Calculated properties

| Crystal | System | Theory | Remark | Result |
|---|---|---|---|---|
| HfCl₄(ads) on bare α-phase Al₂O₃(0001) | adsorbed as the whole molecule, 0.73 per square nanometre | r2SCAN+rVV10 | not checked against measurements; at best metastable, as a reacted form is lower in r2SCAN+rVV10 | ΔE_ads (negative means binding) -4.37 eV |
| EtI adsorbed on α-cristobalite SiO2(101) with 4.9 single silanols per nm² | adsorbed as the whole molecule, 0.61 per square nanometre | RPBE-D3//r2SCAN+rVV10 | the same calculation in r2SCAN+rVV10 missed its lab check | ΔE_ads (negative means binding) -0.47 eV |
| atomic Cl adsorbed on AlN(0001), with three F for every four top Al atoms | θ = 1.00 nm⁻² | r2SCAN+rVV10 | not checked against measurements; the slab has an unscreened polarization field; a bond of the surface opens | ΔE_ads (negative means binding) -1.76 eV; adsorption energy relative to ½ Cl₂ -0.45 eV |
| CH₃CHO on the Al/Co-terminated (110) surface of CoAl | - | optB88-vdW//rev-vdW-DF2 | the same calculation in rev-vdW-DF2 missed its lab check | binding energy to the surface (negative if bound) -1.44 eV; formation energy w.r.t. CH₄(g) + H₂O(g) + H₂(g) 1.05 eV |
| SiFI₃* on Si-terminated NiSi₂(111) | - | optB88-vdW//rev-vdW-DF2 | the same calculation in rev-vdW-DF2 missed its lab check | binding energy to the surface (negative if bound) -0.81 eV; formation energy relative to HF(g), SiH₄(g), HI(g) and H₂(g) -4.08 eV |
| SiH₄ on hydroxylated wurtzite ZnO(0001) (5.6 bridging OH/nm²) | adsorbed as the whole molecule, 0.92 per square nanometre | r2SCAN+rVV10 | not checked against measurements; the slab has an unscreened polarization field; at best metastable, as a reacted form is lower in r2SCAN+rVV10; a bond of the surface opens | ΔE_ads (negative means binding) -0.86 eV |
| Si₂H₆ adsorbed on germanium (100)-(2×1) terminated with one H per dimer atom | adsorbed as the whole molecule, 0.78 per square nanometre | RPBE-D3//r2SCAN+rVV10 | not checked against measurements | ΔE_ads (negative means binding) -0.31 eV |
| SOCl2 adsorbed on hydroxylated monoclinic HfO2(-111), with 2.3 terminal OH and 2.3 bridging OH per nm² | coverage 0.76 per nm², intact | HSE06-D3//r2SCAN+rVV10 | not checked against measurements; partly dissociated, with a bond stretched by over 18%; at best metastable, as a reacted form is lower in r2SCAN+rVV10 | ΔE_ads (negative means binding) -1.66 eV |
| ZnEt2 adsorbed on bare β-Si3N4(0001) | coverage 0.67 per nm², intact | r2SCAN+rVV10 | not checked against measurements; the surface is metastable, as it has a lower form; at best metastable, as a reacted form is lower in r2SCAN+rVV10 | ΔE_ads (negative means binding) -0.71 eV |
| SiCl₂ on H-precovered Ru(0001) at one monolayer, H in fcc hollows | adsorbed as the whole molecule, 0.99 per square nanometre | rev-vdW-DF2 | not checked against measurements; a bond of the surface opens | ΔE_ads (negative means binding) -2.03 eV |
| Si₂H₆/monoclinic ZrO₂(1̄11) adsorption system, bare surface | adsorbed as the whole molecule, 0.75 per square nanometre | HSE06-D3//r2SCAN+rVV10 | not checked against measurements; at best metastable, as a reacted form is lower in r2SCAN+rVV10 | ΔE_ads (negative means binding) -1.28 eV |
| SiH₃CH₃ on CsCl-type RuSi(110) terminated by both Ru and Si | - | r2SCAN+rVV10//rev-vdW-DF2 | the same calculation in rev-vdW-DF2 missed its lab check | binding energy to the surface (negative if bound) -1.86 eV; formation energy w.r.t. CH₄(g) + SiH₄(g) + H₂(g) -1.60 eV |
| atomic F adsorbed on a free sheet of graphene | coverage 0.77 per nm² | RPBE-D3//r2SCAN+rVV10 | not checked against measurements | ΔE_ads (negative means binding) -1.53 eV; adsorption energy relative to ½ F₂ -0.55 eV |
| NH3 adsorbed on Mo(110) precovered with 1.7 PhEt per nm² | 1.75 nm² cell, PhEt: ethylbenzene | optB88-vdW//rev-vdW-DF2 | the same calculation in rev-vdW-DF2 missed its lab check on clean surfaces; the search may have missed a lower arrangement of the layer | binding energy to the surface (negative if bound) -0.87 eV |
| NH2 adsorbed on TiN(111), with a full layer of O in the places of the next N, and H on one O in three | coverage 1.08 per nm², intact | rev-vdW-DF2 | not checked against measurements; an idealized termination; at best metastable, as a reacted form is lower in r2SCAN+rVV10; a bond of the surface opens | ΔE_ads (negative means binding) -2.08 eV |
| HBr adsorbed on bare In0.5Ga0.5As(110) | coverage 0.69 per nm², intact | RPBE-D3//r2SCAN+rVV10 | the same calculation in r2SCAN+rVV10 missed its lab check; the alloy is an ordered stand-in; at best metastable, as a reacted form is lower in r2SCAN+rVV10 | ΔE_ads (negative means binding) -0.31 eV |
| AlH(CH₃)₂ on the Al/Sc-terminated (111) surface of Al₃Sc | - | rev-vdW-DF2 | this method missed its lab check; some starts fell apart, so it may be short-lived | binding energy to the surface (negative if bound) -1.62 eV; ΔE_f (vs. Al(s), CH₄(g), H₂(g)) 0.17 eV |
| SiCl4 adsorbed on bare hexagonal La2O3(0001) | coverage 0.83 per nm², intact | r2SCAN+rVV10 | not checked against measurements; at best metastable, as a reacted form is lower in r2SCAN+rVV10 | ΔE_ads (negative means binding) -1.75 eV |
| Co(iPr-dad)2 adsorbed on Co/Si-terminated CoSi(100) | iPr-dad: 1,4-diisopropyl-1,4-diazabutadiene | optB88-vdW//rev-vdW-DF2 | the same calculation in rev-vdW-DF2 missed its lab check; an adsorbed state has a lower form, perhaps behind a barrier | binding energy to the surface (negative if bound) -2.29 eV; E_form using solid Co and CH₄, NH₃ and H₂ gases as references 13.34 eV |
| MoOBr₄ on Si-terminated hexagonal MoSi₂(101̄1) | - | rev-vdW-DF2 | this method missed its lab check; the surface itself rearranges | binding energy to the surface (negative if bound) -3.46 eV; E_form using solid Mo and HBr, H₂O and H₂ gases as references -4.50 eV |
| SiH3(NEt2) adsorbed on bare CoSi2(111), ending in a Si-Co-Si trilayer | adsorbed as the whole molecule, 0.91 per square nanometre | rev-vdW-DF2 | not checked against measurements; at best metastable, as a reacted form is lower in r2SCAN+rVV10 | ΔE_ads (negative means binding) -0.93 eV |
| CpH adsorbed on Al-terminated RuAl(100) | - | rev-vdW-DF2 | this method missed its lab check | binding energy to the surface (negative if bound) -1.52 eV; formation energy relative to CH₄(g) and H₂(g) 4.48 eV |
| Ta(NMe2)5 adsorbed on Si(111), with one H on each top Si atom | adsorbed as the whole molecule, 0.87 per square nanometre | ωB97M-V//r2SCAN+rVV10 | not checked against measurements | ΔE_ads (negative means binding) -0.73 eV |
| Sn(NMe2)4 adsorbed on 4H-SiC(0001), with one H on each top Si atom | adsorbed as the whole molecule, 1.02 per square nanometre | ωB97M-V//r2SCAN+rVV10 | not checked against measurements | ΔE_ads (negative means binding) -0.68 eV |